{"compound": "amorphous oxide of In and Ga in the atomic ratio 1:2", "system": "O atom (bonded to 2 In and 1 Ga; to 2 In and 2 Ga without the defect; 3.59 Å from the defect) at interstitial H (charge +1; as a hydroxyl; nearest metals Ga at 2.4 Å, In at 2.8 Å, Ga at 2.8 Å, In at 3.0 Å and Ga at 3.1 Å)", "method": "DFT-r2SCAN", "remark": "not checked against measurements; a learned potential made the glass; without the cell's charged background, about 0.2 eV higher per unit of positive charge; with the core hole its sign may differ", "initial-state chemical shift of the O 1s binding energy from its mean in the defect-free film [eV]": 0.03, "defect-induced initial-state shift in the O 1s binding energy of the same atom [eV]": -0.12}
{"compound": "amorphous oxide of In and Ga in the atomic ratio 2:1", "system": "O atom (bonded to 4 In; to 3 In without the defect; 3.35 Å from the defect) at an O vacancy (charge +2; the missing O was bonded to 2 In and 1 Ga; nearest metals Ga at 2.0 Å, In at 2.3 Å, In at 2.5 Å, Ga at 2.7 Å and In at 3.0 Å)", "method": "DFT-r2SCAN", "remark": "not checked against measurements; a learned potential made the glass; without the cell's charged background, about 0.2 eV higher per unit of positive charge; with the core hole its sign may differ", "initial-state chemical shift of the O 1s binding energy from its mean in the defect-free film [eV]": 0.10, "defect-induced initial-state shift in the O 1s binding energy of the same atom [eV]": 0.50}
{"compound": "amorphous In-Ga-Zn-O (In:Ga:Zn = 3:2:1)", "system": "O atom (bonded to 2 In and 1 Ga; 2.84 Å from the defect) at an O vacancy holding two H (charge +2; as one H on metal and a hydroxyl; the missing O was bonded to 2 In and 2 Ga; nearest metals Ga at 1.7 Å, In at 2.3 Å, In at 2.4 Å, Ga at 2.6 Å and In at 3.5 Å)", "method": "DFT-r2SCAN", "remark": "not checked against measurements; a learned potential made the glass; without the cell's charged background, about 0.2 eV higher per unit of positive charge; with the core hole its sign may differ", "initial-state chemical shift of the O 1s binding energy from its mean in the defect-free film [eV]": 0.10, "defect-induced initial-state shift in the O 1s binding energy of the same atom [eV]": 0.07}
{"compound": "amorphous oxide of In and Zn in the atomic ratio 1:5", "system": "O atom (bonded to 1 In and 3 Zn; 2.53 Å from the defect) at an O vacancy (charge +2; the missing O was bonded to 1 In and 3 Zn; nearest metals Zn at 1.7 Å, Zn at 1.9 Å, Zn at 2.5 Å, In at 2.7 Å and Zn at 3.3 Å)", "method": "DFT-r2SCAN", "remark": "not checked against measurements; a learned potential made the glass; includes a lasting rearrangement of the glass; without the cell's charged background, about 0.2 eV higher per unit of positive charge; with the core hole its sign may differ", "initial-state chemical shift of the O 1s binding energy from its mean in the defect-free film [eV]": 0.53, "defect-induced initial-state shift in the O 1s binding energy of the same atom [eV]": 0.11}
{"compound": "amorphous In-Ga-Zn-O (In:Ga:Zn = 2:1:1)", "system": "O atom (neighbours In at 2.08 Å (which has 5 O), In at 2.10 Å (4 O), In at 2.27 Å (4 O), In at 2.30 Å (5 O); 2.69 Å from the defect) at an O vacancy (charge 0; the missing O was bonded to 3 In and 1 Zn; nearest metals Zn at 1.5 Å, In at 2.1 Å, In at 2.1 Å, In at 2.6 Å and In at 3.5 Å)", "method": "DFT-r2SCAN", "remark": "not checked against measurements; a learned potential made the glass; it may ionize in a larger cell; with the core hole its sign may differ", "initial-state chemical shift of the O 1s binding energy from its mean in the defect-free film [eV]": 0.74, "defect-induced initial-state shift in the O 1s binding energy of the same atom [eV]": 0.41}
{"compound": "amorphous oxide of In and Ga in the atomic ratio 1:5", "system": "O atom (bonded to 3 Ga; 3.86 Å from the defect) at interstitial H (charge +1; as a hydroxyl; nearest metals Ga at 2.5 Å, In at 2.6 Å, Ga at 2.6 Å, Ga at 2.7 Å and In at 2.8 Å)", "method": "DFT-r2SCAN", "remark": "not checked against measurements; a learned potential made the glass; without the cell's charged background, about 0.2 eV higher per unit of positive charge; with the core hole its sign may differ", "initial-state chemical shift of the O 1s binding energy from its mean in the defect-free film [eV]": 0.42, "defect-induced initial-state shift in the O 1s binding energy of the same atom [eV]": 0.25}
{"compound": "amorphous In-Ga-Zn-O (In:Ga:Zn = 1:1:2)", "system": "O atom (bonded to 2 In and 2 Zn; 2.88 Å from the defect) at an O vacancy holding one H (charge +1; as H on metal; the missing O was bonded to 1 Ga and 3 Zn; nearest metals Zn at 1.8 Å, Zn at 1.8 Å, Zn at 2.2 Å, Ga at 2.7 Å and Zn at 3.3 Å)", "method": "DFT-r2SCAN", "remark": "not checked against measurements; a learned potential made the glass; without the cell's charged background, about 0.2 eV higher per unit of positive charge; with the core hole its sign may differ", "initial-state chemical shift of the O 1s binding energy from its mean in the defect-free film [eV]": 0.09, "defect-induced initial-state shift in the O 1s binding energy of the same atom [eV]": 0.01}
{"compound": "amorphous oxide of In and Zn in the atomic ratio 1:2", "system": "O atom (bonded to 2 In and 2 Zn; to 2 In and 1 Zn without the defect; 3.84 Å from the defect) at interstitial H (charge -1; as a hydroxyl; nearest metals Zn at 2.3 Å, Zn at 2.4 Å, In at 2.8 Å, Zn at 3.0 Å and In at 3.0 Å)", "method": "DFT-r2SCAN", "remark": "not checked against measurements; a learned potential made the glass; it may ionize in a larger cell; metals trap two of the electrons, and in HSE06 such forms are almost never as stable as charge +1; without the cell's charged background, about 0.2 eV higher per unit of positive charge; with the core hole its sign may differ", "initial-state chemical shift of the O 1s binding energy from its mean in the defect-free film [eV]": 0.14, "defect-induced initial-state shift in the O 1s binding energy of the same atom [eV]": 0.66}